a single Co adatom on Ru(0001) with Mg in a quarter of its top layer was studied in DFT (PBEsol) (remark: the added element's arrangement is assumed), where its distance to the nearest Ru atom (at its lowest site) equals 2.31 Å, its height above the clean surface's outermost atom (at its lowest site) equals 0.95 Å, its Bader charge (at its lowest site) equals -0.13 e and its magnitude of its Hirshfeld spin moment (at its lowest site) equals 1.52 μB.

a single Nb adatom on bare RuAl(110) was studied in rev-vdW-DF2, where its distance to the nearest Ru atom (at its lowest site) equals 2.31 Å, its height above the clean surface's outermost atom (at its lowest site) equals 1.73 Å, its Bader charge (at its lowest site) equals 0.34 e and its magnitude of its Hirshfeld spin moment (at its lowest site) equals 0.00 μB.